Computed values

HSE06 gives Cr_Cd in CdTe a nearest-neighbour Cr–Te distance, charge state +1 of 2.68 Å, a chromium displacement from the lattice site in the +1 charge state of 0.06 Å, a nearest-neighbour Cr–Te distance, charge state 0 of 2.72 Å, a chromium displacement from the lattice site in the 0 charge state of 0.03 Å, a nearest-neighbour Cr–Te distance, charge state -1 of 2.76 Å and a chromium displacement from the lattice site in the -1 charge state of 0.05 Å.